{"formula": "Ga2InP3", "sg": "Cm, No. 8", "case": "+2.25% [100] uniaxial strain, lateral dimensions fixed", "xc": "GGA-PBE", "electron effective mass [m_e]": 0.10}
{"formula": "VNbO5", "sg": "Cm, No. 8", "xc": "LAK", "electron effective mass [m_e]": 1.50}
{"formula": "ZnSn2Pb3S6", "sg": "P4mm, No. 99", "xc": "LDA", "electron effective mass [m_e]": 0.31}
{"formula": "ZnPbSb4O12", "sg": "P-31m, No. 162", "xc": "vdW-DF-C09", "electron effective mass [m_e]": 0.32}
{"formula": "titanium(IV) oxide", "sg": "P3221, No. 154", "xc": "GFN1-xTB (tight binding)", "electron effective mass [m_e]": 2.01, "experiment": "TiO2 (anatase, I41/amd): electron mass = 1 m_e (smallest effective mass, slightly oxygen-deficient)"}
{"formula": "ZnMgO2", "sg": "Cm, No. 8", "xc": "GGA-PBEsol", "electron effective mass [m_e]": 0.26}
{"formula": "HfWO5", "sg": "Pmm2", "xc": "GGA-PBE", "electron effective mass [m_e]": 0.66}
{"formula": "SnTiBa2O6", "sg": "P4/mmm, No. 123", "xc": "SCAN", "electron effective mass [m_e]": 0.39}
{"formula": "tungsten(VI) sulfide", "sg": "P-421m, No. 113", "xc": "LDA", "electron effective mass [m_e]": 1.75}
{"formula": "Al2GaInN4", "sg": "P-42m, No. 111", "case": "under uniaxial strain of +1.6% in the [001] direction", "xc": "LDA", "electron effective mass [m_e]": 0.21}
{"formula": "MoWS2Se2", "sg": "P-6m2, No. 187", "xc": "GLLB-SC", "electron effective mass [m_e]": 0.61}
{"formula": "Sn3CdO4", "case": "2D slab, at the lattice parameters of MgSn3O4", "xc": "PBEsol+U", "remark": "doubtful", "electron effective mass [m_e]": 4.64}